Simulation summary

Ba3Y2MoO9 in P-3m1, neutral missing barium atom (site 1 of 2), 30-atom host supercell by TM -> net spin magnetisation per cell 2 Bohr magnetons, highest spin magnetic moment among all atomic sites 0.303 Bohr magnetons